Calculations on tetragonal Mn4N3 [P4/nmm] (transition: Néel) with r2SCAN yield a magnetic disordering energy of 119 meV per spin, a proportion of spin magnitude preserved under magnetic disorder of 99 % and a pressure change ΔP induced by magnetic disorder of 0.6 GPa.
Calculations on rhombohedral Co3Fe14Er2 [R-3m] (transition: Curie) with r2SCAN yield a magnetic disordering energy of 309 meV per spin, a proportion of spin magnitude preserved under magnetic disorder of 92 % and a pressure change ΔP induced by magnetic disorder of -1.3 GPa.